First-principles data

Task: estimate the revPBE+SOC result for a (110) slab of TaVC2 (space group P4/mmm) (d_slab = 10.8 Å).
Answer: work function 3.7 eV

Task: estimate the LDA result for a nanosheet of Sn3GeTe4Se4 (remark: doubtful).
Answer: work function 5.2 eV